First-principles data

α-cristobalite SiO2(101) with 4.9 single silanols per nm², band of the antisymmetric C-H stretch of CH3 bonded to N (the lower in wavenumber of 2 such; 2 modes per cell) at the reacting site before the step O-Hf(C5H5)(NMe2)(OH)* + H2O → O-Hf(C5H5)(OH)2* + HNMe2 (earlier: HfCp(NMe2)3 binds at O-H and loses NMe2 as HNMe2, then H2O replaces the grafted group's NMe2 with OH, releasing HNMe2), 1.6 nm² cell; rev-vdW-DF2; average bond length for the stretching mode: 1.109 Å